First-principles data

formula & symmetry & theory & remark & highest Γ-point phonon frequency [1/cm] \\
\hline
TeAsBr & P21/m & vdW-DF-cx & without LO-TO splitting & 228 \\
Al$_3$ZnPt$_4$Ce$_2$ & P$\bar{4}$m2, #115 & PET-OMat-S (machine-learned potential) & without LO-TO splitting & 364 \\
AsSeBr & P6$_3$mc, #186 & PET-OMAD-S+D3(BJ) (machine-learned potential) & without LO-TO splitting & 269 \\
AgPtAu6 & I4/mmm & MACE-MPA-0 (machine-learned potential) & without LO-TO splitting & 147 \\
C50H60N4S2 & P-1 & r2SCAN+D3(BJ) & without LO-TO splitting & 3200 \\
WTiSiC3 & P3m1 & PET-OMat-S (machine-learned potential) & without LO-TO splitting & 758 \\
V3Fe4Ga & Pmmm & DFT-PBEsol & without LO-TO splitting & 322 \\
NiRu$_2$GeSi$_2$ & P4/mmm, #123 & SevenNet-l3i5 (machine-learned potential) & without LO-TO splitting & 358 \\
Sr2RhCdN & P4/mmm & DFT-PBEsol & without LO-TO splitting & 730 \\
Ir$_3$PuB$_2$ & P6/mmm, #191 & DFT (r2SCAN) & doubtful; without LO-TO splitting & 660 \\
LaYNi4Si4 & Cmmm & PET-OMat-S (machine-learned potential) & without LO-TO splitting & 354 \\
Ru$_3$Ti$_5$ & P4/mmm, #123 & PET-OMat-S (machine-learned potential) & without LO-TO splitting & 334 \\
SrCu4Sb4 & I4/m & PET-OMAD-S (machine-learned potential) & without LO-TO splitting & 229 \\
TaRu2Co & Pmm2 & SevenNet-l3i5 (machine-learned potential) & without LO-TO splitting & 235 \\
AlGaAu$_2$Sr & I$\bar{4}$m2, #119 & DFT-PBEsol & without LO-TO splitting & 248 \\
Ni$_3$ZrGe$_2$Si$_2$ & Pm, #6 & hybrid DFT (HSE06) & without LO-TO splitting & 421 \\
RhRuTi$_6$ & I4/mmm, #139 & DFT-PBEsol & without LO-TO splitting & 286 \\
Na2ScSbTe4 & P2/m & DFT-PBEsol & without LO-TO splitting & 218 \\
Hf$_2$TeSe$_6$ & P$\bar{3}$1m, #162 & rev-vdW-DF2 & without LO-TO splitting & 220 \\
Be$_3$Zn$_4$S$_6$Se & R3m, #160 & PET-OMat-S (machine-learned potential) & without LO-TO splitting & 600 \\
Ga$_4$AuAg$_2$ & C2/m, #12 & DFT (r2SCAN) & without LO-TO splitting & 207 \\
MoZrSi$_4$C$_6$ & Pmm2, #25 & MACE-MPA-0 (machine-learned potential) & without LO-TO splitting & 788 \\
Pb$_2$Sr$_3$O$_7$ & I4/mmm, #139 & MACE-MPA-0 (machine-learned potential) & without LO-TO splitting & 599 \\
NiBa$_3$ & Cmmm, #65 & DFT-PBEsol & without LO-TO splitting & 121 \\